| crystal | system | method | remark | n-type Schottky barrier shift at the top interface with respect to the stoichiometric case [eV] |
|---|---|---|---|---|
| short-circuited TiN(111)/Hf0.5Zr0.5O2(001)/TiN(111) capacitor with a polar Pca2_1 film and Ti-terminated electrodes | 8 cation planes thick, ordered alloy, rock-salt TiN strained to fit the film, abrupt single-domain model, polarization counted from cubic fluorite, with 1/2 O removed and 1/2 F added for each outermost cation at its top interface, polarized toward the top interface | RPBE on r2SCAN+rVV10 geometries | not checked against measurements; the reference film became distorted at an interface | 0.37 |
| a shorted capacitor of polar (Pca21) HfO2 (001) between W(110) electrodes | 8 cation planes thick, bcc W strained to fit the film, abrupt single-domain model, polarization counted from cubic fluorite, with 1/2 O removed and 1/2 N added for each outermost cation at its top interface, polarized toward the top interface | PBEsol on r2SCAN+rVV10 geometries | not checked against measurements | -0.88 |